Task: estimate the SCAN result for Co2Ni2HfZrSi4 (C222).
Answer: DOS near E$_{F}$ (about ±0.4 eV) 0.401 states/eV per atom, spin polarization near the Fermi level 6.24 % and largest on-site spin moment 0.952 Bohr magnetons

Task: estimate the DFT (PBEsol) result for the (111) surface of L12 FeNi3 (Pm-3m) (8.1 Å film).
Answer: avg. NN distance r$_{NN}$ 2.416 angstrom, height difference between the highest and lowest nuclei in the film 5.978 angstrom and shortest interatomic distance 2.393 angstrom

Q: What does DFT (PBE) give for C14 Be$_{2}$Cr (remark: doubtful)?
A: The volume per atom is 8.8 Å³/atom.

Q: What does DFT-LDA give for a 2D sheet of ordered FeSe$_{0.5}$S$_{0.5}$ (remark: doubtful: the cell and its end members may not have kept one structure)?
A: The ΔE$_{mix}$ vs. isostructural 2D FeS and 2D FeSe is -4.935 meV per atom.

Q: What does DFT (PBE) give for a 2D sheet of indium(II) telluride (InTe)?
A: The length of lattice vector a is 4.365 angstrom, the cell parameter along the b axis is 11.44 angstrom, the avg. NN distance r$_{NN}$ is 2.847 angstrom, the thickness excluding van der Waals radii is 3.752 angstrom and the mean separation ⟨d⟩ between tellurium and its 3 closest neighbors is 2.895 angstrom.

Q: What does PET-OMat-S (machine-learned potential) give for neutral indium on the gallium site (site 1 of 3) in InGa$_{3}$Al$_{2}$N$_{6}$ (P3m1) (supercell size: 36 atoms, reference: pure elements)?
A: The energy of formation is 1.43 eV.

Experiment gives Si0.5Ge0.5 (alloy, amorphous) an optical gap of 1.45 eV (film, hydrogenated a-Si,Ge:H, about 50 at.% Ge, glow discharge, Tauc plot).
Q: What does DFT (PBE) give for the neutral hydrogen interstitial in zinc-blende Si$_{0.5}$Ge$_{0.5}$ (supercell of 32 atoms)?
A: The theoretical largest energy gap near the Fermi level is 0.571 eV and the theoretical energy gap between occupied and unoccupied states is 0.000 eV.

Q: What does DFT (PBEsol) give for Ba$_{2}$ZrTaO$_{6}$ (Fm$\bar{3}$m)?
A: The volume per atom is 14.0 Å³/atom.

Task: estimate the WC result for Al$_{2}$CS (R$\bar{3}$m).
Answer: DOS near E$_{F}$ (about ±0.4 eV) 0.050 states/eV per atom

Experimentally, SiO2 (amorphous) has an ionisation energy of 9.4 eV.
Task: estimate the DFT (PBEsol) result for the alpha-quartz silicon(IV) oxide (0001) surface (7.3 Å thick film).
Answer: VBM depth below vacuum 8.51 eV

Q: What does DFT (PBE) give for Y3ScCu4 (Im-3m)?
A: The DOS near E$_{F}$ (about ±0.4 eV) is 0.770 states/eV per atom.

Task: estimate the DFT (PBE) result for InAl$_{2}$BP$_{4}$ (Pm).
Answer: volume per atom 19.5 Å³/atom

Q: What does DFT (r2SCAN) give for CuGaW$_{2}$O$_{8}$ (C2/c)?
A: The mean separation ⟨d⟩ between gallium and its 6 closest neighbors is 1.987 angstrom.

Task: estimate the PET-OMat-S (machine-learned potential) result for a substitutional boron impurity at the silicon site (site 1 of 2) in HfSnSi$_{2}$O$_{8}$ (I$\bar{4}$m2) (1 out of 6).
Answer: energy of substitution 3.50 eV

Task: estimate the MACE-MPA-0 (machine-learned potential) result for the PtNiSi$_{2}$ (100) surface (Pmn2$_{1}$) (5.2 Å thick film).
Answer: specific surface energy 1.59 J/m2

Task: estimate the DFT (PBEsol) result for a 2D sheet of SbGaSe$_{2}$Te (remark: doubtful).
Answer: CBM depth below vacuum 4.37 eV

Q: What does DFT (PBEsol) give for the InAl$_{2}$As$_{3}$ (100) surface (I$\bar{4}$m2) (6.2 Å thick film)?
A: The theoretical direct gap E$_{g}$,dir is 0.640 eV.

Q: What does DFT (r2SCAN) give for a 2D sheet of ZrTaSe$_{4}$ (remark: doubtful)?
A: The DOS near E$_{F}$ (about ±0.4 eV) is 0.396 states/eV per atom.

Q: What does DFT (r2SCAN) give for the ordered Mg$_{0.5}$Zn$_{0.5}$O (10$\bar{1}$0) surface (R$\bar{3}$m) (4.3 Å thick film)?
A: The VBM depth below vacuum is 4.14 eV.

Task: estimate the MACE-MPA-0 (machine-learned potential) result for Mg substituting for In in InAl2GaO6 (R3) (1 in 4).
Answer: energy of substitution -1.84 eV

Q: What does hybrid DFT (HSE06) give for a substitutional tin impurity at the indium site (next to 1 In and 3 S) in In$_{3}$GaSe$_{3}$S (P3m1) (8.33% Sn-doped, at a (0001) biaxial strain of -2% (ordered structure's axes)) (remark: doubtful)?
A: The net spin magnetisation per cell is 0.496 Bohr magnetons and the largest on-site spin moment is 0.020 Bohr magnetons.

Q: What does PBE0@PBE give for a 2D sheet of AlBP$_{2}$?
A: The VBM depth below vacuum is 6.18 eV.

Q: What does DFT (PBE) give for the Nb$_{2}$BP (11$\bar{2}$0) surface (P6$_{3}$/mmc) (6.7 Å thick film)?
A: The DOS near E$_{F}$ (about ±0.2 eV) is 0.601 states/eV per atom.

Task: estimate the DFT (PBE) result for a neutral Ni-on-Pt antisite in FePtNi6 (P4/mmm) (32-atom cell).
Answer: DOS near E$_{F}$ (about ±0.4 eV) 1.230 states/eV per atom, spin polarization near the Fermi level -57.18 %, net spin magnetisation per cell 28.26 Bohr magnetons and largest on-site spin moment 2.909 Bohr magnetons